Simulation summary

When Sc$_6$AsN$_5$ [P31m, no. 157] is calculated with GGA-PBEsol, the elastic tensor component C$_{33}$ is 107.3 GPa, the elastic tensor component C$_{44}$ is 61.69 GPa, the ν$_H$ is 0.366, the polycrystalline longitudinal sound velocity is 6.637 km/s, the polycrystalline transverse sound velocity is 3.050 km/s and the Debye temperature from elastic constants is 410.9 K.
When PdRu$_8$ [I4/mmm, no. 139] is calculated with r²SCAN, the elastic tensor component C$_{33}$ is 479.9 GPa, the elastic tensor component C$_{44}$ is 239.5 GPa, the ν$_H$ is 0.252, the polycrystalline longitudinal sound velocity is 6.679 km/s, the polycrystalline transverse sound velocity is 3.847 km/s and the Debye temperature from elastic constants is 531.7 K.